{"formula": "HfCoNi2", "sg": "P4/mmm, no. 123", "xc": "r2SCAN", "cell volume per atom [A^3/atom]": 12.6}